First-principles data

At the GGA-PBEsol level, Nb₆CN₅ in C2/m shows a volume of 11 Å³/atom.

According to GGA-PBEsol, GeSi₂N₄ in Pm (+3% [100] uniaxial strain) has an average electron effective mass of 0.41 m₀.